NTi by GGA-PBEsol → G 203 GPa, elastic modulus (E) 497 GPa [experiment: shear modulus = 173 GPa (Brillouin scattering), Young's modulus = 350 GPa]